V_O with added S near the a-Al<sub>2</sub>O<sub>3</sub>/a-InGa<sub>3</sub>Zn<sub>2</sub>O<sub>8</sub> interface, distance from interface 1 into the amorphous InGa<sub>3</sub>Zn<sub>2</sub>O<sub>8</sub>: 0.3 Å by HSE06 hybrid DFT (remark: one site in one model; a metastable level; the passivant doesn't stay bonded at the defect; includes a wider rearrangement of the stack; an unsure charge correction; its depth differs with its charge; this method missed its lab check) => (+5/+4) charge transition level above the a-InGa<sub>3</sub>Zn<sub>2</sub>O<sub>8</sub> VBM 1.23 eV
Ga-on-Hf substitutional defect near the amorphous HfO<sub>2</sub>/amorphous InGa<sub>3</sub>Zn<sub>2</sub>O<sub>8</sub> heterointerface, at a depth of 1.9 Å in amorphous HfO<sub>2</sub> from interface 1, 6-fold coordinated by O by r2SCAN meta-GGA (remark: one site in one model; involves a charge at which the stack's own anions bond to each other; not converged with the cell's size; the same calculation in HSE06 missed its lab check) => (+1/-1) charge transition level above the a-InGa<sub>3</sub>Zn<sub>2</sub>O<sub>8</sub> VBM 0.92 eV